Computed values

Task: estimate the G₀W₀@r2SCAN + r2SCAN relaxation energies result for C_Ta in ferroelectric lithium tantalate (remark: the host's gap is unsure; the carriers probably lie mostly on the host's atoms; not converged with the cell's size; not checked against measurements).
Answer: transition level above valence band (+3/-1) 1.78 eV

Q: What does DD-r2SCAN give for Os on Al's site in alpha-Al2O3 (space group R-3c) (net spin 3 μB at charge +2 and 2 μB at charge +1)?
A: The transition level above valence band (+2/+1) is 3.17 eV and the transition level below conduction band (+2/+1) is 6.98 eV.

Task: estimate the r2SCAN+rVV10 with HSE06 band edges result for Al_i in α-arsenic selenide (remark: a lower state may be missing).
Answer: transition level above valence band (+3/+1) 0.70 eV and transition level below conduction band (+3/+1) 1.29 eV

Q: What does DD-RSH-CAM give for Zn_Nb in ferroelectric lithium niobate (remark: the carriers may be the host's own; a charge may not be stable)?
A: The transition level above valence band (+3/+2) is 1.39 eV and the transition level below conduction band (+3/+2) is 4.90 eV.

Task: estimate the rev-vdW-DF2 result for chromium atom replacing molybdenum next to a missing selenium atom in a free-standing 2H-MoSe2 monolayer (remark: its spin or shape changed in this method; such values missed their lab check).
Answer: transition level above valence band (-1/-2) 2.20 eV, transition level below conduction band (-1/-2) -0.71 eV and transition level relative to the vacuum level (-1/-2) -3.33 eV

Q: What does DD-RSH-CAM give for Na on C's site in 4H-SiC (space group P63mc) (on the 2b site with 4 Si neighbours at a mean 1.88 Å) (remark: a charge may not be stable)?
A: The transition level above valence band (+1/0) is 2.38 eV, the transition level below conduction band (+1/0) is 0.96 eV, the transition level above valence band (0/-1) is 2.53 eV and the transition level below conduction band (0/-1) is 0.81 eV.

Q: What does DFT (r2SCAN) give for the B_Si–H_i center in hafnon (hafnium silicate) (charge-state-specific ground-state geometry) (remark: one charge would lose its carrier to a band; not checked against measurements)?
A: The transition level above valence band (+1/0) is -0.06 eV, the pressure coefficient of the transition level's height above the valence band (+1/0) is 11 meV/GPa and the pressure coefficient of the transition level's depth below the conduction band (+1/0) is 14 meV/GPa.

Task: estimate the r2SCAN+rVV10 result for scandium atom replacing tungsten in a free-standing 2H-WS2 monolayer (remark: such values missed their lab check).
Answer: transition level above valence band (+1/0) -0.13 eV, transition level below conduction band (+1/0) 2.10 eV, transition level relative to the vacuum level (+1/0) -6.08 eV, transition level above valence band (0/-1) 0.79 eV, transition level below conduction band (0/-1) 1.18 eV and transition level relative to the vacuum level (0/-1) -5.16 eV

Q: What does DFT (r2SCAN) give for Mo_Si in diamond cubic silicon (space group No. 227) (overall spin moment 2 μB when the defect charge is 0, 1 μB when it is -1) (remark: one charge would lose its carrier to a band; this method missed its lab check)?
A: The transition level above valence band (0/-1) is 0.83 eV and the transition level below conduction band (0/-1) is -0.06 eV.
In the lab, Si (Fd-3m) shows a defect level above the valence band of 0.3 eV (for Mo, acceptor).

Q: What does r2SCAN+rVV10 with HSE06 band edges give for O_P in cubic In4AsP3 (space group No. 215) (chemically ordered alloy) (remark: a charge may not be stable; this method missed its lab check)?
A: The transition level above valence band (+1/0) is 0.94 eV, the transition level below conduction band (+1/0) is 0.21 eV, the transition level above valence band (0/-1) is 1.07 eV and the transition level below conduction band (0/-1) is 0.08 eV.

Q: What does DD-r2SCAN give for B_i in monoclinic hafnia (total spin moment of 0 μB in the +3 charge state and 1 μB in the +2 charge state, with a metastable structure in the +3 charge state) (remark: one charge is never the lowest (negative U))?
A: The transition level above valence band (+3/+2) is 4.57 eV and the transition level below conduction band (+3/+2) is 2.01 eV.

Task: estimate the DD-r2SCAN result for Se_N in beta-silicon nitride (3-fold Si-coordinated N site, mean distance 1.73 Å, total magnetic moment 1 μB for q = +2 and 0 μB for q = +1, metastable configuration for q = +1).
Answer: transition level above valence band (+2/+1) 0.80 eV and transition level below conduction band (+2/+1) 6.15 eV

Q: What does hybrid DFT (HSE06) give for Fe_i in alpha-quartz silica (space group No. 154) (total spin moment of 3 μB in the -1 charge state and 2 μB in the -2 charge state, with a metastable structure in the -2 charge state)?
A: The transition level above valence band (-1/-2) is 7.15 eV and the transition level below conduction band (-1/-2) is 0.67 eV.

Task: estimate the DD-r2SCAN result for Au_Ga in beta-gallium(III) oxide (space group No. 12) (charge-state-specific ground-state geometry) (remark: not checked against measurements).
Answer: transition level above valence band (+1/0) 2.67 eV, pressure coefficient of the transition level's height above the valence band (+1/0) 17 meV/GPa and pressure coefficient of the transition level's depth below the conduction band (+1/0) 28 meV/GPa

Q: What does DD-PBE0 on r2SCAN geometries give for interstitially incorporated Ga in H-containing amorphous SiBCN (8% H) (average of the lowest-energy sites of the cells) (remark: not checked against measurements; the glass is a bond-switching model; the guest binds to a flaw of the glass in some cells)?
A: The transition level above valence band (+1/0) is 2.52 eV.

Task: estimate the r2SCAN with HSE06 band edges + a polaron self-interaction correction result for B_Al in monoclinic YAl3N4 (space group No. 8) (atomically ordered alloy, substitution at the 2a Wyckoff site, 4 neighbouring N atoms, average site–N distance 1.92 Å) (remark: the host's gap may be too narrow).
Answer: transition level above valence band (+1/0) 0.82 eV and transition level below conduction band (+1/0) 2.89 eV

Q: What does rev-vdW-DF2 give for Pt-site Ni in free-standing 1T-PtS2 single layer (remark: such values missed their lab check)?
A: The transition level above valence band (0/-1) is 1.75 eV, the transition level below conduction band (0/-1) is 0.01 eV, the transition level relative to the vacuum level (0/-1) is -4.81 eV, the transition level above valence band (-1/-2) is 2.82 eV, the transition level below conduction band (-1/-2) is -1.06 eV and the transition level relative to the vacuum level (-1/-2) is -3.75 eV.

Task: estimate the r2SCAN with HSE06 band edges result for C on Al's site in rhombohedral LaAlO3 (space group R-3c) (remark: r2SCAN misplaces the host's 4f levels; the host's gap may be too narrow; this method missed its lab check).
Answer: transition level above valence band (+1/0) 3.94 eV, transition level below conduction band (+1/0) 1.38 eV, transition level above valence band (0/-1) 4.40 eV and transition level below conduction band (0/-1) 0.92 eV

Task: estimate the DD-RSH-CAM result for Ir on Mo's site in 2H-MoS2 (space group P63/mmc) (remark: spin-orbit coupling matters here, and is left out; less sure for a partly filled d or f shell).
Answer: transition level above valence band (+1/0) 0.46 eV, transition level below conduction band (+1/0) 1.01 eV, transition level above valence band (0/-1) 0.79 eV and transition level below conduction band (0/-1) 0.67 eV

Q: What does r2SCAN with HSE06 band edges give for As_Al in monoclinic InAl7N8 (space group No. 8) (atomically ordered alloy, substitution at the 2a Wyckoff site, 4 neighbouring N atoms, average site–N distance 1.91 Å) (remark: the host's gap may be too narrow)?
A: The transition level above valence band (+2/0) is 2.81 eV and the transition level below conduction band (+2/0) is 1.72 eV.

Task: estimate the DFT (r2SCAN) result for a vacancy of Ga next to interstitial H in InGaZnO4 (space group P2/m) (with its cations ordered, net spin 1 μB at charge +1 and 0 μB at charge 0) (remark: one charge is never the lowest (negative U); the spin is unsure; this method missed its lab check).
Answer: transition level above valence band (+1/0) 0.48 eV and transition level below conduction band (+1/0) 1.32 eV

Task: estimate the r2SCAN+rVV10 + SOC result for Au adsorbed on free-standing monolayer 1T-ZrS2 (remark: depends on the cell's size; such values missed their lab check).
Answer: transition level above valence band (0/-1) 1.60 eV, transition level below conduction band (0/-1) -0.11 eV and transition level relative to the vacuum level (0/-1) -5.15 eV

Q: What does hybrid DFT (HSE06) give for Au_Si in orthorhombic Si2ON2 (disilicon dinitride oxide) (space group No. 36) (remark: spin-orbit coupling matters here, and is left out; less sure for a partly filled d or f shell; an unsure finite-size correction; the host's gap may be too narrow)?
A: The transition level above valence band (-3/-5) is 6.07 eV and the transition level below conduction band (-3/-5) is 0.53 eV.

Q: What does dielectric-dependent range-separated hybrid r2SCAN give for S adatom on free-standing monolayer TiS3 (remark: such values missed their lab check)?
A: The transition level above valence band (+1/0) is 0.65 eV, the transition level below conduction band (+1/0) is 0.85 eV and the transition level relative to the vacuum level (+1/0) is -5.38 eV.